1. α-quartz O2Si in P3_221, S–H defect pair (S_O–H_i), charge 0, spin 1/2, about C1 symmetry: r²SCAN on HSE06 geometries (remark: this charge is never the stable one) total hydrogen spin population 0.71 electrons, total oxygen spin population 0.11 electrons, total sulfur spin population 0.16 electrons, total silicon spin population 0.02 electrons
2. ferroelectric orthorhombic HfO2, Mg–H defect pair (Mg_Hf–H_i), charge 0, spin 1/2, about C1 symmetry: r²SCAN on HSE06 geometries (remark: this charge is never the stable one; the electron may be partly the host's own) total hydrogen spin population 0.00 electrons, total hafnium spin population -0.03 electrons, total magnesium spin population -0.01 electrons, total oxygen spin population 1.03 electrons
3. monoclinic O2Zr, Ta–H defect pair (Ta_Zr–H_i), charge +1, spin 1/2, about C1 symmetry: PBEsol on HSE06 geometries (remark: this charge is never the stable one) total hydrogen spin population 0.02 electrons, total oxygen spin population 0.28 electrons, total tantalum spin population 0.51 electrons, total zirconium spin population 0.20 electrons
4. HfZrO4 in Pc, W on Hf's site next to interstitial H, polar orthorhombic phase, Hf and Zr in alternate (001) planes, charge +1, spin 1, about C1 symmetry: PBEsol on HSE06 geometries total hydrogen spin population 0.02 electrons, total hafnium spin population 0.04 electrons, total oxygen spin population 0.47 electrons, total tungsten spin population 1.39 electrons, total zirconium spin population 0.08 electrons